r2SCAN+rVV10 predicts that triclinic PdPS$_{4}$ (space group #2) has a stiffness coefficient c$_{24}$ of -11.1 GPa, a stiffness coefficient c$_{25}$ of 7.7 GPa, a stiffness coefficient c$_{26}$ of -5.7 GPa, a stiffness coefficient c$_{34}$ of -8.8 GPa, a stiffness coefficient c$_{35}$ of 4.1 GPa and a stiffness coefficient c$_{36}$ of -6.3 GPa. r2SCAN predicts that rhombohedral AuOCl (gold oxychloride) (space group #148) has a stiffness coefficient c$_{11}$ of 85.3 GPa, a stiffness coefficient c$_{12}$ of 43.0 GPa, a stiffness coefficient c$_{13}$ of 40.4 GPa, a stiffness coefficient c$_{33}$ of 70.7 GPa, a stiffness coefficient c$_{44}$ of 25.8 GPa and a stiffness coefficient c$_{14}$ of -13.3 GPa. r2SCAN gives cubic HfNi$_{7}$ (space group #225) a stiffness coefficient c$_{11}$ of 268 GPa, a stiffness coefficient c$_{12}$ of 164 GPa and a stiffness coefficient c$_{44}$ of 123 GPa. r2SCAN gives monoclinic Ca$_{8}$Ir$_{2}$Ga (space group #12) (remark: elastically unstable) a stiffness coefficient c$_{44}$ of 12.0 GPa, a stiffness coefficient c$_{55}$ of 17.6 GPa, a stiffness coefficient c$_{66}$ of -1.0 GPa, a stiffness coefficient c$_{15}$ of -3.7 GPa, a stiffness coefficient c$_{25}$ of -1.6 GPa and a stiffness coefficient c$_{35}$ of 0.1 GPa.